Computed values

r2SCAN+D4 predicts that Mg₂CdZnO₄ (R3m, #160) has an electron effective mass m* of 0.30 mₑ.

DFT-r2SCAN gives Sc₄Ga₃N₇ (Immm, #71) an electron effective mass m* of 0.45 mₑ.

DFT-HSE06 predicts that Ba₂SnS₄ (Ama2, #40) has an electron effective mass m* of 0.48 mₑ.

OFR2 predicts that RbAgMgCl₄ (I4mm, #107) has an electron effective mass m* of 0.55 mₑ.

DFT-r2SCAN gives YSi₂TaS₈ (I-4m2, #119) an electron effective mass m* of 1.12 mₑ.

DFT-PBEsol gives Ga₂AlBN₄ (R3m, #160) (remark: doubtful) an electron effective mass m* of 0.40 mₑ.

DFT-r2SCAN predicts that Fr₂NaH₃ (I4/mmm, #139) has an electron effective mass m* of 0.71 mₑ.

TASK predicts that K₃Tl₂InO₆ (C2/m, #12) has an electron effective mass m* of 0.46 mₑ.

DFT (LDA) predicts that CsSnCO3F (P-6m2) has an electron effective mass m* of 0.55 mₑ.

DFT-r2SCAN gives Zn₂In₃GaO₈ (R-3m, #166) an electron effective mass m* of 0.22 mₑ.

DFT-r2SCAN predicts that ordered Cs₀.₅Rb₀.₅O (Imm2, #44) has an electron effective mass m* of 0.61 mₑ.

r2SCAN-L gives SnPbAuBr7 (P1) (remark: doubtful) an electron effective mass m* of 1.27 mₑ.

DFT-r2SCAN predicts that NaPS₂ (R3m, #160) has an electron effective mass m* of 0.24 mₑ.

MN15-L gives K₂AgAuH₆ (I4/mmm, #139) (remark: doubtful) an electron effective mass m* of 0.38 mₑ.

LAK gives LuGaO3 (Imma) an electron effective mass m* of 0.39 mₑ.

r2SCAN+SOC gives BaWS4 (I41/a) an electron effective mass m* of 1.43 mₑ.

r2SCAN+D3(BJ) gives cesium nitrite (CsNO₂) (Imm2, #44) (remark: doubtful) an electron effective mass m* of 3.83 mₑ.

DFT-r2SCAN gives Ca2CdZn3Se6 (P3m1) an electron effective mass m* of 0.17 mₑ.

DFT-HSE06 gives Sr2TiPbO6 (Fm-3m) an electron effective mass m* of 0.37 mₑ.

rVV10 gives W₂SeSTe₂ (Pm, #6) (remark: doubtful) an electron effective mass m* of 0.64 mₑ.

DFT-PBEsol predicts that Cd₃SSeTe (Imm2, #44) has an electron effective mass m* of 0.06 mₑ.

DFT-r2SCAN predicts that Li₄BaBi₂ (R-3m, #166) has an electron effective mass m* of 0.39 mₑ.

HSEsol gives Ge₅SSe₃Te (R3m, #160) an electron effective mass m* of 0.31 mₑ.

DFT-r2SCAN predicts that Cd2YAsO6 (R3) has an electron effective mass m* of 0.30 mₑ.